Simulation summary

## HfTi3O8 [C222]
PBE results
remark: doubtful: it includes the strain energy of another functional's geometry
ΔH_mix relative to TiO₂ (I41/amd) and HfO₂ (I41/amd): 11.06 meV per atom